compound; space group; theory; net moment [μB/atom]
orthorhombic Zn4In2AsPTe4; Pmm2, No. 25; r²SCAN+rVV10; 0.00
BaSO4; P6222; r2SCAN; 0.00
orthorhombic MgZnSe2; Pna21, No. 33; HSE06; 0.00
cubic Mn2MoAl; Fm-3m, No. 225; r2SCAN; 1.33
hexagonal SrSn2; P63/mmc, No. 194; r²SCAN+rVV10; 0.00
orthorhombic BiAl2O5; Pnnm, No. 58; r²SCAN+rVV10; 0.00
monoclinic TiBN2; P21, No. 4; r2SCAN; 0.00
Li7O3; P-3m1; r2SCAN; 0.00